Computed values

the (0001) ScIr2Ga4 surface [R-3m] (13.8 Å thick film) was studied in TASK, where its WF equals 4.0 eV. Within r2SCAN, the (010) FeAuSb4 surface [P21/c] (9.6 Å thick film) is found to have a WF of 4.5 eV. Within vdW-DF-cx, the (110) Heusler NbNi2Ga surface (8.4 Å thick film) is found to have a WF of 4.1 eV. Within HSE06, the (100) PdCu8 surface [I4/mmm] (15.3 Å thick film) is found to have a WF of 4.2 eV.